Relaxed structures from a DFT study of the gas-phase ligand exchange RhH2Cl + BH3 → RhH3 + BH2Cl

They can include metastable forms and fragments. Learned potentials proposed many of the starting structures.

The products' complex (1 B, 1 Cl, 5 H and 1 Rh atoms, singlet), relaxed in ωB97X-D3(BJ):
8
pbc="F F F"
Rh -0.913 0.145 0.026
Cl 0.303 -2.136 0.215
H -1.231 1.614 -0.225
H -1.597 0.425 1.375
B 0.928 -0.544 -0.435
H 0.293 -0.137 -1.459
H 2.076 -0.277 -0.281
H 0.141 0.91 0.784

The reactants' complex (1 B, 1 Cl, 5 H and 1 Rh atoms, singlet), relaxed in ωB97X-D3(BJ):
8
pbc="F F F"
Rh -0.782 0.057 -0.536
Cl -2.293 1.604 -1.097
H -1.561 -0.487 0.617
H -0.052 0.783 0.606
B 1.105 -0.29 0.154
H 1.814 0.16 -0.714
H 0.206 -1.264 -0.252
H 1.564 -0.563 1.222
